DFT results

Calculations on Mg on the Ge site in rhombohedral GeTe (μi = μi(pure element) for every species) with rev-vdW-DF2 with HSE06 band edges (remark: not checked against measurements) yield a ΔHf (EF = E_VBM + Eg/2) of -1.25 eV and a defect charge state q (EF at midgap) of 0.00 e.
Calculations on an interstitial K atom in monoclinic Ga2O3 (μi = μi(pure element) for every species) with rev-vdW-DF2 with HSE06 band edges (remark: a lower state may be missing; not checked against measurements) yield a ΔHf (EF = E_VBM + Eg/2) of 2.89 eV and a defect charge state q (EF at midgap) of 1 e.
With HSE, we obtain for Ga on the Ti site in cubic SrTiO3 [Pm-3m] (μi = μi(pure element) for every species) (remark: a hybrid suits this metal reservoir poorly; not checked against measurements) a ΔHf (EF = E_VBM + Eg/2) of 5.09 eV, a defect charge state q (EF at midgap) of -1 e and a formation energy at the VBM for charge state -1 of 6.75 eV.
Calculations on an interstitial F atom in ZnTe (μi = μi(pure element) for every species) with HSE (remark: a lower state may be missing; not checked against measurements) yield a ΔHf (EF = E_VBM + Eg/2) of -2.21 eV, a defect charge state q (EF at midgap) of -1 e, a formation energy at the VBM for charge state +1 of -1.66 eV and a formation energy at the VBM for charge state -1 of -1.05 eV.
Calculations on an interstitial Au atom in α-Al2O3 [R-3c] (μi = μi(pure element) for every species) with HSE (remark: a lower state may be missing; the guest may have taken a host atom's site; not checked against measurements) yield a ΔHf (EF = E_VBM + Eg/2) of 11.06 eV, a defect charge state q (EF at midgap) of 1 e, a formation energy at the VBM for charge state +4 of 0.70 eV, a formation energy at the VBM for charge state +3 of 1.90 eV, a formation energy at the VBM for charge state +2 of 4.12 eV and a formation energy at the VBM for charge state +1 of 7.01 eV.
Calculations on B on the Al site in cubic In3AlAs4 [P-43m] (ordered alloy, elemental reference states for all atomic chemical potentials) with rev-vdW-DF2 with HSE06 band edges (remark: not checked against measurements) yield a ΔHf (EF = E_VBM + Eg/2) of 2.00 eV and a defect charge state q (EF at midgap) of 0.00 e.
Calculations on an interstitial B atom in rhombohedral BaTiO3 (μi = μi(pure element) for every species) with HSE (remark: a lower state may be missing; not checked against measurements) yield a ΔHf (EF = E_VBM + Eg/2) of -1.69 eV, a defect charge state q (EF at midgap) of 3 e and a formation energy at the VBM for charge state +3 of -8.12 eV.
Calculations on vanadium on the Zr site in monoclinic ZrO2 (μi = μi(pure element) for every species) with rev-vdW-DF2 with HSE06 band edges (remark: not checked against measurements) yield a ΔHf (EF = E_VBM + Eg/2) of 4.31 eV and a defect charge state q (EF at midgap) of 0.00 e.
With HSE, we obtain for Pt on Ge's site in diamond-cubic Ge [Fd-3m] (with the pure elements as reservoirs) (remark: an unsure finite-size correction; a hybrid suits this metal reservoir poorly; not checked against measurements) a ΔHf (EF = E_VBM + Eg/2) of 0.41 eV, a defect charge state q (EF at midgap) of 0.00 e, a formation energy at the VBM for charge state 0 of 0.41 eV, a formation energy at the VBM for charge state -1 of 0.90 eV and a formation energy at the VBM for charge state -2 of 1.66 eV.
With HSE, we obtain for C on the Dy site in cubic Dy2O3 (24d site, coordinated by 6 O at 2.28 Å on average, elemental reservoirs) (remark: the guest's 4f shell is frozen; not checked against measurements) a ΔHf (EF = E_VBM + Eg/2) of 8.24 eV, a defect charge state q (EF at midgap) of 1 e, a formation energy at the VBM for charge state +1 of 5.50 eV, a formation energy at the VBM for charge state -1 of 12.99 eV and a formation energy at the VBM for charge state -3 of 23.22 eV.
Calculations on interstitial N in beta-MoSi2 [P6222] (with the pure elements as reservoirs) with r2SCAN with HSE06 band edges (remark: an unsure finite-size correction; a lower state may be missing; not checked against measurements) yield a ΔHf (EF = E_VBM + Eg/2) of 2.81 eV and a defect charge state q (EF at midgap) of -1 e.
Calculations on interstitial F in monoclinic HfO2 [P21/c] (with the pure elements as reservoirs) with rev-vdW-DF2 with HSE06 band edges (remark: a lower state may be missing; not checked against measurements) yield a ΔHf (EF = E_VBM + Eg/2) of -1.54 eV and a defect charge state q (EF at midgap) of -1 e.
With r2SCAN with HSE06 band edges, we obtain for Ga on the Sn site in rutile SnO2 (μi = μi(pure element) for every species) (remark: not checked against measurements) a ΔHf (EF = E_VBM + Eg/2) of 1.55 eV and a defect charge state q (EF at midgap) of -1 e.
With rev-vdW-DF2 with HSE06 band edges, we obtain for Cu on the Zn site in ZnO (μi = μi(pure element) for every species) (remark: not checked against measurements) a ΔHf (EF = E_VBM + Eg/2) of 2.62 eV and a defect charge state q (EF at midgap) of 0.00 e.
With rev-vdW-DF2 with HSE06 band edges, we obtain for Gd on the B site in h-BN [P63/mmc] (μi = μi(pure element) for every species) (remark: not converged with the cell's size; the guest's 4f shell is frozen; not checked against measurements) a ΔHf (EF = E_VBM + Eg/2) of 3.67 eV and a defect charge state q (EF at midgap) of 0.00 e.
With rev-vdW-DF2 with HSE06 band edges, we obtain for Zn on the Nb site in rhombohedral LiNbO3 [R3c] (μi = μi(pure element) for every species) (remark: not checked against measurements) a ΔHf (EF = E_VBM + Eg/2) of 7.45 eV and a defect charge state q (EF at midgap) of -3 e.
Calculations on Co on the Al site in zinc-blende AlP [F-43m] (μi = μi(pure element) for every species) with HSE (remark: a hybrid suits this metal reservoir poorly; not checked against measurements) yield a ΔHf (EF = E_VBM + Eg/2) of 1.45 eV, a defect charge state q (EF at midgap) of -1 e, a formation energy at the VBM for charge state +1 of 2.01 eV, a formation energy at the VBM for charge state 0 of 2.06 eV and a formation energy at the VBM for charge state -1 of 2.59 eV.
With r2SCAN+rVV10 with HSE06 band edges, we obtain for Cr on the As site in monoclinic As2Te3 (4i lattice site bonded to 6 Te, mean bond length 2.87 Å, formation energies referenced to the elements in their standard phases) (remark: not checked against measurements) a ΔHf (EF = E_VBM + Eg/2) of -1.20 eV and a defect charge state q (EF at midgap) of 0.00 e.
With rev-vdW-DF2 with HSE06 band edges, we obtain for Ga on the Pb site in rhombohedral Pb2ZrTiO6 [R3m] (Wyckoff site 3a, coordination number 9 with O ligands, mean distance 2.77 Å, each chemical potential equal to the energy per atom of the pure element) (remark: not checked against measurements) a ΔHf (EF = E_VBM + Eg/2) of 0.73 eV and a defect charge state q (EF at midgap) of 1 e.
Calculations on an interstitial Ta atom in InSb (μi = μi(pure element) for every species) with rev-vdW-DF2 with HSE06 band edges (remark: an unsure finite-size correction; a lower state may be missing; not checked against measurements) yield a ΔHf (EF = E_VBM + Eg/2) of 3.52 eV and a defect charge state q (EF at midgap) of 2 e.
Calculations on N on the Se site in monoclinic As2Se3 [C2/m] (4i lattice site bonded to 3 As, mean bond length 2.59 Å, formation energies referenced to the elements in their standard phases) with r2SCAN+rVV10 with HSE06 band edges (remark: not checked against measurements) yield a ΔHf (EF = E_VBM + Eg/2) of 1.82 eV and a defect charge state q (EF at midgap) of -1 e.
With r2SCAN with HSE06 band edges, we obtain for H on the O site in α-quartz SiO2 [P3221] (μi = μi(pure element) for every species) (remark: not checked against measurements) a ΔHf (EF = E_VBM + Eg/2) of 6.01 eV and a defect charge state q (EF at midgap) of 1 e.
With HSE, we obtain for Fe on the Si site in α-Si3N4 [P31c] (substitutional on Wyckoff site 6c, surrounded by 4 nitrogen atoms at a mean 1.74 Å, atoms taken from and returned to the pure elements) (remark: a hybrid suits this metal reservoir poorly; not checked against measurements) a ΔHf (EF = E_VBM + Eg/2) of 2.85 eV, a defect charge state q (EF at midgap) of -1 e, a formation energy at the VBM for charge state +1 of 4.76 eV, a formation energy at the VBM for charge state 0 of 4.83 eV, a formation energy at the VBM for charge state -1 of 5.92 eV and a formation energy at the VBM for charge state -2 of 9.90 eV.
With rev-vdW-DF2 with HSE06 band edges, we obtain for Ga on Zr's site in HfZrO4 [Cmmm] (with the pure elements as reservoirs) (remark: not checked against measurements) a ΔHf (EF = E_VBM + Eg/2) of 5.42 eV and a defect charge state q (EF at midgap) of -1 e.